At the r2SCAN+rVV10 level, a slab of AlN(0001) passivated with OH on ¾ of its uppermost Al atoms and H2O on the remaining ¼, at an added HCl coverage of 4.0 per nm² (1.00 nm² cell) (remark: a rebuilt layer, which a real surface needn't reach; the polar slab has an unscreened field; the starting surface has a lower form) shows a shift of the vacuum level from the unmodified surface (against the potential deep in the slab) of 1.00 eV. According to HSE06, In on Zn's site next to a vacancy of Se in zinc-blende ZnSe [F-43m] (in its lowest form at each charge) (remark: the pair may not be bound; not checked against measurements) has a transition level above the valence band top at a hydrostatic volume change of -1.5% (+3/+1) of 0.322 eV, a transition level above the valence band top at a hydrostatic volume change of +1.5% (+3/+1) of 0.519 eV, a transition level above the valence band top at +2% biaxial strain in the (001) plane in the most favourable orientation (+3/+1) of 0.436 eV and a transition level above the valence band top at +1% strain under uniaxial stress along [110] in the most favourable orientation (+3/+1) of 0.423 eV. At the HSE06 ΔSCF on r2SCAN+rVV10 geometries level, a C atom (in C6H18N3Zr; bonded to 3 H and N; one of 6 alike) of the adsorbed product of the step O-H* + Zr(NMe2)4 → O-Zr(NMe2)3* + HNMe2 on non-crystalline HfO2 carrying 6.7 OH per nm² of surface (coverage 0.84 per nm²) (remark: its lab check passed, but had no case like this; one small patch, and a learned potential made the glass; the product may have lower forms) shows a core-level C 1s binding energy (from the vacuum level of the adsorbate-free surface, calibrated to one measured line) of 289.67 eV. At the ωB97M-V//ωB97X-D3(BJ) level, the gas-phase dissociative electron attachment e⁻ + MgCp(SiH3) → Mg(SiH3) + Cp⁻ (remark: not checked against measurements) shows a thermochemical threshold energy at 0 K of 1.89 eV.